4H-SiC, carbon-site vacancy complexed with substitutional phosphorus on the carbon site, 4H polytype, charge +2, spin 1/2, on the quasi-cubic site of C and the quasi-cubic site of C, about C1 symmetry, nucleus: Si with 3 C at 1.84 to 1.88 Å, 3.23 Å from the atom with the most spin by PBEsol on HSE06 geometries -> atomic spin population (Voronoi partitioning) 0.156 electrons
Si, substitutional nitrogen complexed with substitutional gold, charge 0, spin 1, about C3v symmetry, nucleus: Au with 3 Si at 2.41 Å, part of the defect and with the most spin by HSE (remark: the ground state is unsure) -> atomic spin population (Voronoi partitioning) 0.393 electrons, s contribution to the site's PAW-sphere spin magnetisation -0.010 electrons, spin-up minus spin-down p occupation in the atom's PAW sphere 0.176 electrons, N_d↑ − N_d↓ in the atom's PAW sphere 0.083 electrons
beta-Si3N4 (P63/m), substitutional carbon on the nitrogen site complexed with substitutional aluminum on the silicon site, charge +1, spin 1/2, on the N site with 3 Si at a mean 1.73 Å, about C1 symmetry, nucleus: Si with 3 N at 1.71 to 1.73 Å and 1 C at 1.93 Å, 1.93 Å from the atom with the most spin, the higher in isotropic coupling's size of 2 such by HSE -> atomic spin population (Voronoi partitioning) 0.002 electrons, s contribution to the site's PAW-sphere spin magnetisation -0.002 electrons, spin-up minus spin-down p occupation in the atom's PAW sphere -0.003 electrons, N_d↑ − N_d↓ in the atom's PAW sphere 0.004 electrons
monoclinic HfO2 (P21/c), S on O's site, charge -1, spin 1/2, on the O site with 3 Hf at a mean 2.08 Å, about C1 symmetry, nucleus: Hf with 7 O at 2.06 to 2.27 Å, 3.13 Å from the atom with the most spin by DD-PBE0 on HSE06 geometries -> atomic spin population (Voronoi partitioning) 0.174 electrons
α-quartz SiO2 (P3221), interstitial hydrogen complexed with substitutional magnesium on the silicon site, charge 0, spin 1/2, about C1 symmetry, nucleus: Si with 4 O at 1.61 Å, 1.61 Å from the atom with the most spin by DD-PBE0 on HSE06 geometries -> atomic spin population (Voronoi partitioning) -0.002 electrons
zincblende Si0.5Ge0.5, interstitial hydrogen complexed with a silicon-site vacancy, an ordered alloy, charge -2, spin 1/2, about Cs symmetry, nucleus: Si with 4 Ge at 2.40 Å, 6.22 Å from the atom with the most spin, mean of 2 alike by PBEsol on HSE06 geometries -> atomic spin population (Voronoi partitioning) 0.009 electrons